Computed values

amorphous Si3N4 with 4.3 NH2 and 4.3 NH per nm², RuO4 adsorbed on a full inhibitor layer of pivalic acid (bound by tBuCOOH + NH2* → C5H9O2* + NH3; 3.4 per nm²), less one molecule per cell,, 1.16 nm² cell by transition-state theory on optB88-vdW//r²SCAN+rVV10 (remark: not checked against measurements; one patch of a glass that a learned potential made; the slab has a lower form; with estimated vibrations) → Arrhenius activation energy of molecular desorption (250 °C) 0.71 eV, log10 of the rate constant of molecular desorption in s⁻¹ (150 °C) 6.9, log10 of the rate constant of molecular desorption in s⁻¹ (250 °C) 8.6, log10 of the rate constant of molecular desorption in s⁻¹ (350 °C) 9.6
amorphous SiO2 film surface with an areal OH density of 4.1/nm², MoCl5 adsorbed on a full inhibitor layer of CF3COOH (bound by CF3COOH + OH* → C2O2F3* + H2O; 3.4 per nm²), simulation cell cross-section 1.45 nm² by transition-state theory on optB88-vdW//r²SCAN+rVV10 (remark: not checked against measurements; one patch of a glass that a learned potential made; the slab has a lower form; with estimated vibrations) → Arrhenius activation energy of molecular desorption (400 °C) 0.69 eV, log10 of the rate constant of molecular desorption in s⁻¹ (250 °C) 10.9, log10 of the rate constant of molecular desorption in s⁻¹ (400 °C) 12.4
amorphous TiO2 film surface with an areal OH density of 4.1/nm², bis(ethylcyclopentadienyl)ruthenium adsorbed on a full inhibitor layer of aniline (bound by aniline + OH* → C6H6N* + H2O; 2.7 per nm²), simulation cell cross-section 1.46 nm² by transition-state theory on HSE06-D3(BJ)//r²SCAN+rVV10 (remark: not checked against measurements; one patch of a glass that a learned potential made; with estimated vibrations) → Arrhenius activation energy of molecular desorption (250 °C) 1.12 eV, log10 of the rate constant of molecular desorption in s⁻¹ (150 °C) 4.9, log10 of the rate constant of molecular desorption in s⁻¹ (250 °C) 7.5, log10 of the rate constant of molecular desorption in s⁻¹ (350 °C) 9.2
amorphous HfO2 with 6.7 OH per nm², (cyclopentadienyl)tris(dimethylamido)hafnium adsorbed on a full inhibitor layer of butanethiol (bound by BuSH + OH* → C4H9S* + H2O; 3.3 per nm²), less one molecule per cell,, 1.19 nm² cell by transition-state theory on ωB97M-V//r²SCAN+rVV10 (remark: not checked against measurements; one patch of a glass that a learned potential made; with estimated vibrations) → Arrhenius activation energy of molecular desorption (250 °C) 0.79 eV, log10 of the rate constant of molecular desorption in s⁻¹ (150 °C) 9.7, log10 of the rate constant of molecular desorption in s⁻¹ (250 °C) 11.5, log10 of the rate constant of molecular desorption in s⁻¹ (350 °C) 12.7
clean copper (111) surface, tetrakis(dimethylamido)hafnium adsorbed on a full inhibitor layer of 1,2,4-triazole (bound by triazole → C2H2N3* + ½ H2; 5.4 per nm²), less one molecule per cell,, simulation cell cross-section 1.48 nm² by transition-state theory on r²SCAN+rVV10 (remark: not checked against measurements; a better pose may have been missed; the inhibitors move aside, over an unknown barrier; with estimated vibrations) → Arrhenius activation energy of molecular desorption (250 °C) 1.47 eV, log10 of the prefactor of molecular desorption in s⁻¹ (250 °C) 22.3, log10 of the rate constant of molecular desorption in s⁻¹ (150 °C) 4.8, log10 of the rate constant of molecular desorption in s⁻¹ (250 °C) 8.2, log10 of the rate constant of molecular desorption in s⁻¹ (350 °C) 10.4
amorphous Si2N2O with 1.7 NH2, 3.4 OH and 3.4 NH per nm², GeH4 adsorbed, 1.18 nm² cell by transition-state theory on optB88-vdW//r²SCAN+rVV10 (remark: not checked against measurements; one patch of a glass that a learned potential made; the slab has a lower form) → Arrhenius activation energy of molecular desorption (250 °C) 0.22 eV, log10 of the rate constant of molecular desorption in s⁻¹ (150 °C) 11.5, log10 of the rate constant of molecular desorption in s⁻¹ (250 °C) 12.1, log10 of the rate constant of molecular desorption in s⁻¹ (350 °C) 12.4, log10 of the rate constant of molecular desorption in s⁻¹ (450 °C) 12.6
clean ruthenium (0001) surface, tetrakis(dimethylamido)hafnium adsorbed on a full inhibitor layer of benzenethiol (bound by PhSH → C6H5* + S* + ½ H2; 1.9 per nm²), simulation cell cross-section 1.57 nm² by transition-state theory on optB88-vdW//r²SCAN+rVV10 (remark: not checked against measurements; with estimated vibrations) → Arrhenius activation energy of molecular desorption (250 °C) 0.91 eV, log10 of the rate constant of molecular desorption in s⁻¹ (150 °C) 8.2, log10 of the rate constant of molecular desorption in s⁻¹ (250 °C) 10.3, log10 of the rate constant of molecular desorption in s⁻¹ (350 °C) 11.7
amorphous MoO3 with 4.1 OH per nm² (a model of molybdenum's native oxide), tricarbonyl(cycloheptatriene)molybdenum adsorbed, 1.46 nm² cell by transition-state theory on optB88-vdW//r²SCAN+rVV10 (remark: not checked against measurements; an electron probably moves on adsorption; one patch of a glass that a learned potential made) → Arrhenius activation energy of molecular desorption (250 °C) 1.24 eV, log10 of the rate constant of molecular desorption in s⁻¹ (150 °C) 3.4, log10 of the rate constant of molecular desorption in s⁻¹ (250 °C) 6.3, log10 of the rate constant of molecular desorption in s⁻¹ (350 °C) 8.2, log10 of the rate constant of molecular desorption in s⁻¹ (450 °C) 9.5
amorphous Al2O3 film surface with an areal OH density of 7.2/nm², bis(ethylcyclopentadienyl)ruthenium adsorbed on a full inhibitor layer of aniline (bound by aniline + OH* → C6H6N* + H2O; 4.5 per nm²), less one molecule per cell,, simulation cell cross-section 1.11 nm² by transition-state theory on rev-vdW-DF2//r²SCAN+rVV10 (remark: not checked against measurements; crowded by its periodic images; one patch of a glass that a learned potential made; the slab has a lower form; with estimated vibrations) → Arrhenius activation energy of molecular desorption (250 °C) 0.55 eV, log10 of the rate constant of molecular desorption in s⁻¹ (150 °C) 11.7, log10 of the rate constant of molecular desorption in s⁻¹ (250 °C) 12.9
Mo(110) with a (2×1) array of threefold-coordinated O adatoms at a coverage of 0.5 ML, tricarbonyl(2,3-dimethylbutadiene)ruthenium adsorbed, simulation cell cross-section 1.12 nm² by transition-state theory on rev-vdW-DF2//r²SCAN+rVV10 (remark: not checked against measurements; includes a rearrangement of the surface) → Arrhenius activation energy of molecular desorption (250 °C) 1.95 eV, log10 of the rate constant of molecular desorption in s⁻¹ (150 °C) -2.1, log10 of the rate constant of molecular desorption in s⁻¹ (250 °C) 2.4, log10 of the rate constant of molecular desorption in s⁻¹ (350 °C) 5.4, log10 of the rate constant of molecular desorption in s⁻¹ (450 °C) 7.5
clean tungsten (110) surface, (diisopropylamino)silane adsorbed on a full inhibitor layer of (dimethylamino)trimethylsilane (bound by SiMe3(NMe2) → SiC5H14N* + ½ H2; 2.0 per nm²), simulation cell cross-section 1.48 nm² by transition-state theory on r²SCAN+rVV10 (remark: not checked against measurements; the inhibitors move aside, over an unknown barrier; with estimated vibrations) → Arrhenius activation energy of molecular desorption (250 °C) 1.28 eV, log10 of the prefactor of molecular desorption in s⁻¹ (250 °C) 18.7, log10 of the rate constant of molecular desorption in s⁻¹ (150 °C) 3.5, log10 of the rate constant of molecular desorption in s⁻¹ (250 °C) 6.4, log10 of the rate constant of molecular desorption in s⁻¹ (350 °C) 8.4
(0001) facet of wurtzite-type ZnO bearing 5.6 bridging hydroxyl (OH) groups per square nanometer, MoO2Cl2 adsorbed, simulation cell cross-section 1.08 nm² by transition-state theory on rev-vdW-DF2//r²SCAN+rVV10 (remark: not checked against measurements; includes a rearrangement of the surface; the polar slab has an unscreened field) → Arrhenius activation energy of molecular desorption (250 °C) 3.03 eV, log10 of the rate constant of molecular desorption in s⁻¹ (150 °C) -17.9, log10 of the rate constant of molecular desorption in s⁻¹ (250 °C) -11.0, log10 of the rate constant of molecular desorption in s⁻¹ (350 °C) -6.3, log10 of the rate constant of molecular desorption in s⁻¹ (450 °C) -3.0
bare TiN(100) slab, bis(ethylcyclopentadienyl)ruthenium adsorbed on a full inhibitor layer of trichloro(propyl)silane (bound by Si(nPr)Cl3 → SiC3H7Cl2* + Cl*; 1.7 per nm²), simulation cell cross-section 1.78 nm² by transition-state theory on r²SCAN+rVV10 (remark: not checked against measurements; with estimated vibrations) → Arrhenius activation energy of molecular desorption (250 °C) 0.77 eV, log10 of the prefactor of molecular desorption in s⁻¹ (250 °C) 18.2, log10 of the rate constant of molecular desorption in s⁻¹ (150 °C) 9.0, log10 of the rate constant of molecular desorption in s⁻¹ (250 °C) 10.8, log10 of the rate constant of molecular desorption in s⁻¹ (350 °C) 12.0
clean cobalt (0001) surface, dicarbonyl(methylcyclopentadienyl)(nitrosyl)molybdenum adsorbed, simulation cell cross-section 0.84 nm² by transition-state theory on optB88-vdW//r²SCAN+rVV10 (remark: not checked against measurements) → Arrhenius activation energy of molecular desorption (250 °C) 2.95 eV, log10 of the rate constant of molecular desorption in s⁻¹ (150 °C) -14.7, log10 of the rate constant of molecular desorption in s⁻¹ (250 °C) -8.0, log10 of the rate constant of molecular desorption in s⁻¹ (350 °C) -3.4, log10 of the rate constant of molecular desorption in s⁻¹ (450 °C) -0.2
Cu2O(100) with 5.6×10¹⁴ cm⁻² bridging OH (copper native oxide model), tricarbonyl(trimethylenemethane)ruthenium adsorbed, simulation cell cross-section 1.43 nm² by transition-state theory on optB88-vdW//r²SCAN+rVV10 (remark: not checked against measurements) → Arrhenius activation energy of molecular desorption (250 °C) 0.63 eV, log10 of the rate constant of molecular desorption in s⁻¹ (150 °C) 9.4, log10 of the rate constant of molecular desorption in s⁻¹ (250 °C) 10.8, log10 of the rate constant of molecular desorption in s⁻¹ (350 °C) 11.8, log10 of the rate constant of molecular desorption in s⁻¹ (450 °C) 12.5
amorphous WO3 with an OH density of 4.1 nm⁻², as a model of native W oxide, tricarbonyl(trimethylenemethane)ruthenium adsorbed on a full inhibitor layer of trimethoxy(propyl)silane (bound by Si(nPr)(OMe)3 + H* → SiC5H13O2* + CH4O; 2.0 per nm²), less one molecule per cell,, simulation cell cross-section 1.46 nm² by transition-state theory on optB88-vdW//r²SCAN+rVV10 (remark: not checked against measurements; one patch of a glass that a learned potential made; with estimated vibrations) → Arrhenius activation energy of molecular desorption (250 °C) 0.95 eV, log10 of the rate constant of molecular desorption in s⁻¹ (150 °C) 6.3, log10 of the rate constant of molecular desorption in s⁻¹ (250 °C) 8.4, log10 of the rate constant of molecular desorption in s⁻¹ (350 °C) 9.9
hydroxylated monoclinic ZrO2(-111), with 4.5 bridging OH per nm², HfCl4 adsorbed on a full inhibitor layer of butylphosphonic acid (bound by BuPO3H2 + OH* → PC4H10O3* + H2O; 4.5 per nm²), 1.33 nm² cell by transition-state theory on optB88-vdW//r²SCAN+rVV10 (remark: not checked against measurements; the reference layer relaxed to a lower form; with estimated vibrations) → Arrhenius activation energy of molecular desorption (250 °C) 1.27 eV, log10 of the rate constant of molecular desorption in s⁻¹ (150 °C) 2.1, log10 of the rate constant of molecular desorption in s⁻¹ (250 °C) 5.0, log10 of the rate constant of molecular desorption in s⁻¹ (350 °C) 7.0